With r²SCAN with HSE06 band edges, we obtain for a substitutional manganese impurity at the silicon site (Mn(Si)) in 3C-SiC a full width at half maximum of the emission band at room temperature for hole capture at charge 0 of 0.39 eV.